When a (10-11) slab of trigonal La2Pd6In intermetallic [P-3m1, No. 164] (3.9 Å slab) is calculated with hybrid DFT (HSE06), the electron work function is 3.0 eV.
When trigonal Pt2NiCuAl6 intermetallic [P3m1, No. 156] is calculated with DFT (PBEsol), the volume per atom is 15 Å^3/atom.
When a substitutional aluminum impurity at the mercury site (site 1 of 3) in orthorhombic Br2Hg5O4 [Ibam, No. 72] (1 in every 20 substituted) is calculated with r2SCAN+D4, the computed width of the largest electronic gap close to E_F is 0.237 eV and the computed HOMO-LUMO gap is 0.000 eV.
We ran hybrid DFT (HSE06) on a (010) surface slab of AuAg4Sn intermetallic (thickness t ≈ 9 Å (ordered-cell indices)) and found that its electron work function is 4.3 eV.
When a sheet of Bi2S2Se is calculated with DFT (PBEsol), the ionization energy is 6.4 eV.
When Co4Pd [R-3m] is calculated with DFT (r2SCAN), the magnetic moment is 1.6 Bohr magnetons per atom.
We ran RS-DDH on a substitutional copper impurity at the zinc site in orthorhombic Cd2SSe2Zn [Cmc21, No. 36] (1 in every 6 substituted) and found that its computed width of the largest electronic gap close to E_F is 0.995 eV, its computed HOMO-LUMO gap is 0.731 eV, its total spin magnetic moment of the cell is 1 μB and its maximum spin magnetic moment on a single atom is 0.426 μB.
We ran HSEsol on a (001) slab of tetragonal molybdenum iridium nickel germanide Mo2IrNiGe2 [P-4m2, No. 115] (6.3 Å slab) and found that its electron work function is 4.3 eV.
We ran DFT (PBEsol) on orthorhombic Sr3In2Sn2 intermetallic [Immm, No. 71] and found that its softest optical mode frequency at q = 0 (negative if unstable) is 33.43 cm^-1.
When tetragonal Mn2FePdNi2 intermetallic [P4mm, No. 99] is calculated with PBEsol+DMFT, the maximum dynamically screened moment of a d shell in the paramagnetic state is 3.760 μB and the largest equal-time local magnetic moment of any d shell is 3.872 μB.
When a (11-20) slab of trigonal rubidium magnesium chromium bromide RbMgCrBr6 [P312, No. 149] (10.0 Å slab) is calculated with hybrid DFT (HSE06), the specific surface energy is 0.2 J m⁻².
When a (110) slab of cubic V3W intermetallic [Fm-3m, No. 225] (4.3 Å slab) is calculated with DFT (PBEsol), the DOS within ~0.2 eV of E_F is 1.556 states/eV per atom.
We ran rVV10 on a 2D slab of monoclinic manganese nickel sulfide MnNi2S6 [C2/m, No. 12] (1L) and found that its electron affinity χ is 5.7 eV.
We ran DFT (PBEsol) on a neutral selenium vacancy (next to 2 Ca and 4 La) in tetragonal calcium lanthanum selenide Ca4LaSe5 [I4/mmm, No. 139] (30-atom cell, μ_i = μ_i(pure element)) and found that its energy of formation is 4.8 eV.
We ran hybrid DFT (HSE06) on tetragonal Pt8Ni intermetallic [I4/mmm, No. 139] and found that its DOS within ~0.2 eV of E_F is 0.796 states/eV per atom, its spin polarization near the Fermi level is -30.58 % and its maximum spin magnetic moment on a single atom is 1.256 μB.
We ran DFT (LDA) on Hg substituting for Al in Mg4AlSn [P4/mmm] (1 in 4) (remark: doubtful: it includes the strain energy of another functional's geometry) and found that its ΔE_sub is -1.1 eV.
We ran hybrid DFT (HSE06) on a (010) surface slab of Sc5HfZn6 intermetallic (t_film ≈ 14 Å, surface ∥ parent {110}_cubic) and found that its electron work function is 3.9 eV.
When monoclinic GeO10Sb3Sn [C2, No. 5] is calculated with DFT (r2SCAN), the average nearest-neighbor distance around Sn (CN = 6) is 2.103 angstrom and the average nearest-neighbor distance around Ge (CN = 6) is 1.972 angstrom.
When orthorhombic AtBr2Cl [Cmc21, No. 36] is calculated with RS-DDH, the computed bandgap energy is 1.9 eV.
We ran rVV10 on a neutral selenium antisite on the tungsten site (next to 6 S) in orthorhombic S6Se2VW3 [Imm2, No. 44] (24-atom cell, μ_i = μ_i(pure element)) and found that its energy of formation is 4.6 eV.
We ran r2SCAN+SOC on a (100) slab of monoclinic Ta3W2Mo intermetallic [P2/m, No. 10] (11.2 Å slab) and found that its electron work function is 3.9 eV.
We ran DFT (r2SCAN) on a neutral selenium vacancy (site 3 of 4) in monoclinic rubidium titanium selenide RbTi5Se8 [C2/m, No. 12] (28-atom supercell) and found that its DOS within ~0.4 eV of E_F is 0.672 states/eV per atom.
We ran DFT (r2SCAN) on Fe3Co6Ni4Pd2 [Cm] and found that its DOS within ~0.4 eV of E_F is 0.958 states/eV per atom, its spin polarization near the Fermi level is -73.18 % and its maximum spin magnetic moment on a single atom is 2.898 μB.
We ran MS0 on the (11-20) surface of In3Ga2As4Sb [R3m] (8.5 Å film) (remark: doubtful: it includes the strain energy of another functional's geometry) and found that its specific surface energy is 0.5 J m⁻².